Computed values

GaP, Cu at the Ga position, charge -1, spin 1/2, about C1 symmetry, nucleus: P with 1 Cu at 2.30 Å and 3 Ga at 2.34 to 2.36 Å, 2.3 Å from the atom with the most spin by DD-PBE0 on HSE06 geometries (remark: the isotropic part lacks core polarization) -> isotropic ³¹P hyperfine coupling constant 200 MHz, ³¹P anisotropic hyperfine coupling constant b (A∥ = a + 2b) 75.0 MHz